ZrTiNi2Ge4 (space group P4mm), under 15 GPa
functional: rev-vdW-DF2
DOS within ~0.2 eV of EF: 0.648 states/eV per atom

NaCl-type InSe
functional: r²SCAN
V/N: 25.2 Å³/atom

Cs2AuI (space group Fm-3m)
functional: SCAN+rVV10
V/N: 42.8 Å³/atom

AuAlS2 (space group P3m1), on the lattice of AgAlS2
functional: HSE
theoretical minimum direct band gap: 2.383 eV

CsKBrI (space group R3m), ε_[0001] = +1%, uniaxial
functional: HSE
theoretical minimum direct band gap: 4.750 eV

1T-SnSe2, ε_[1-100] = +2.25%, uniaxial
functional: GAM
theoretical minimum direct band gap: 0.979 eV
measured: unstrained SnSe2 (CdI2 type (C6), P-3m1): smallest direct gap = 1.62 eV (direct transition, optical absorption)

BaHgS2 (space group R-3m)
functional: rMS-RPBEl
average electron effective mass: 0.46 m0

Cd2GaAl (space group C2/m)
functional: HSE
DOS within ~0.2 eV of EF: 0.309 states/eV per atom
mean magnitude of the group velocity on the Fermi surface: 13.11 10⁵ m/s

In4Al3As2Sb5 (space group R3m)
functional: r2SCAN+rVV10
formation energy from the elements: -0.24 eV per atom

Pb2GeSn (space group P3m1), -2.4% biaxial strain in the (0001) plane, other dimensions held
functional: r²SCAN
remark: without LO-TO splitting
highest Γ-point phonon frequency: 190 cm-1

HgSiF6 (space group R-3)
functional: GGA-PBEsol
ε(0): 7.2

SrScZn2Ga2 (space group P-3m1)
functional: GGA-PBEsol
V/N: 20.3 Å³/atom

GaAlP2 (space group P-4m2), (001) in-plane biaxial strain of +0.5%
functional: TPSS
energy difference ΔE with respect to the unstrained lattice: 0.407 meV per atom
direction-averaged in-plane stress σip (positive for tension): 0.642 GPa

SrPdAg4 (space group P-6m2), -2% biaxial strain in the (10-10) plane
functional: GGA-PBEsol
theoretical band gap: 0.00 eV

Ti2Cu3Ga (space group P4/mmm)
functional: GGA-PBEsol
V/N: 13.7 Å³/atom

Au2Ni4In2BC (space group I4/mmm)
functional: optB88-vdW
remark: doubtful: it includes the strain energy of another functional's geometry
formation energy from the elements: 0.20 eV per atom

SrAuZn2Sn (space group I4mm)
functional: PET-MAD-S 1.6 (machine-learned potential)
formation energy from the elements: -0.48 eV per atom

ZnNi2Sb (space group Fm-3m)
functional: OFR2
theoretical band gap: 0.00 eV

LaCuHfS4 (space group Imma)
functional: GGA-PBEsol
Hill shear modulus: 29.24 GPa
E_VRH: 75.68 GPa
Poisson's ratio (Voigt–Reuss–Hill average): 0.294
longitudinal wave speed cL in a polycrystal: 4.309 km s⁻¹
transverse elastic wave velocity in the polycrystal: 2.326 km s⁻¹
elastic-constant Debye temperature TD: 274.4 K

Sr4GeTeI2 (space group P2/m)
functional: HISS
V/N: 38.9 Å³/atom

AgCuMgSiSe4 (space group I-4)
functional: PET-OMat-S (machine-learned potential)
formation energy from the elements: -0.51 eV per atom

TiWSi (space group P4/nmm)
functional: GGA-PBEsol
remark: without LO-TO splitting
highest Γ-point phonon frequency: 397 cm-1

B19 TiAu (space group Pmma), (100) in-plane biaxial strain of -3%
functional: PBEsol+DMFT
theoretical band gap: 0.00 eV

CaMg5As4 (space group P-3m1)
functional: DFT-LDA
V/N: 21.3 Å³/atom